First-principles data

crystal & space group & system & functional & remark & HSE06 mean hole effective mass m_h* [m_e] & measured \\
\hline
InS & R3m & - & HSE06 with spin-orbit coupling where it matters, averaged at 300 K, over all directions & - & 0.55 & - \\
SrMg2As2 & #164 & - & HSE06 with spin-orbit coupling where it matters, averaged at 300 K & - & 0.58 & - \\
BaLaAgO2 & #63 & carriers: holes & HSE06 with spin-orbit coupling where it matters, averaged at 300 K, over all directions & - & 0.33 & - \\
CdGaAsS & #25 & carriers: holes & HSE06 with spin-orbit coupling where it matters, averaged at 300 K, over all directions & - & 0.27 & - \\
TiSnO3 & #163 & carriers: holes & HSE06 with spin-orbit coupling where it matters, averaged at 300 K, over all directions & - & 0.48 & - \\
VSbO4 & #15 & carriers: holes & HSE06 with spin-orbit coupling where it matters, averaged at 300 K, over all directions & - & 1.05 & - \\
KTaO2 & #160 & - & HSE06 with spin-orbit coupling where it matters, averaged at 300 K, over all directions & - & 0.61 & - \\
Cd4Te3S & R3m & carriers: both & HSE06 with spin-orbit coupling where it matters, averaged at 300 K, over all directions & - & 0.33 & - \\
CdZnAs2 & Pca21 & carriers: holes & HSE06 with spin-orbit coupling where it matters, averaged at 300 K, over all directions & - & 0.38 & - \\
Sm2O2Te & I4/mmm & - & HSE06 with spin-orbit coupling where it matters, averaged at 300 K, over all directions & without spin-orbit coupling & 0.46 & - \\
TlSn2Br5 & I4/mcm & carriers: holes & HSE06 with spin-orbit coupling where it matters, averaged at 300 K & - & 1.53 & - \\
AgVO3 & #69 & - & HSE06 with spin-orbit coupling where it matters, averaged at 300 K, over all directions & - & 1.28 & - \\
Rb3K3NaMg7H8F13 & Pmm2 & carriers: holes & HSE06 with spin-orbit coupling where it matters, averaged at 300 K, over all directions & - & 1.19 & - \\
Sn2GeI6 & #148 & carriers: holes & HSE06 with spin-orbit coupling where it matters, averaged at 300 K & - & 1.10 & - \\
Sr3PbS4 & #139 & carriers: both & HSE06 with spin-orbit coupling where it matters, averaged at 300 K & - & 0.25 & - \\
In2Te3 & #8 & carriers: both & HSE06 with spin-orbit coupling where it matters, averaged at 300 K, over all directions & - & 0.76 & In2Te3 (F-43m): hole mass = 1.23 m_e (300 K) \\
Y2InN3 & #71 & - & HSE06 with spin-orbit coupling where it matters, averaged at 300 K, over all directions & - & 0.64 & - \\
Si8BC8P & #156 & - & HSE06 with spin-orbit coupling where it matters, averaged at 300 K, over all directions & - & 0.69 & - \\
Cd3Te2S & #157 & carriers: both & HSE06 with spin-orbit coupling where it matters, averaged at 300 K, over all directions & - & 0.36 & - \\
KTlF2 & #129 & - & HSE06 with spin-orbit coupling where it matters, averaged at 300 K, over all directions & - & 0.74 & - \\
Hg3Be4Te7 & C2 & carriers: both & HSE06 with spin-orbit coupling where it matters, averaged at 300 K & - & 0.45 & - \\
NaCa2Y2AsS4 & #12 & carriers: holes & HSE06 with spin-orbit coupling where it matters, averaged at 300 K, over all directions & - & 0.61 & - \\
LiMg2Sc2AsS4 & #12 & carriers: holes & HSE06 with spin-orbit coupling where it matters, averaged at 300 K, over all directions & - & 0.45 & - \\
ZnSiAs2 & #26 & carriers: holes & HSE06 with spin-orbit coupling where it matters, averaged at 300 K, over all directions & - & 0.32 & - \\